RPBE gives tungsten replacing nickel in orthorhombic dinickel silicide (Pnma) (Wyckoff 4c site of Ni, shortest interatomic distance 2.32 Å (to Si)) (remark: not checked against measurements) a defect formation energy relative to the lowest-energy W site at the Ni-rich limit where a native defect becomes spontaneous of 0.16 eV, a defect formation energy relative to the lowest-energy W site at the Si-rich limit where a native defect becomes spontaneous of 0.00 eV and a ΔE<sub>f</sub> relative to the most stable W site (midpoint chemical potentials) of 0.00 eV.

DFT-r2SCAN gives tungsten replacing silicon in cubic cobalt disilicide (Fm-3m) (remark: not checked against measurements) a defect formation energy relative to the lowest-energy W site at the Co-rich limit where a native defect becomes spontaneous of 0.00 eV, a defect formation energy relative to the lowest-energy W site at the Si-rich limit where a native defect becomes spontaneous of 0.32 eV and a ΔE<sub>f</sub> relative to the most stable W site (midpoint chemical potentials) of 0.09 eV.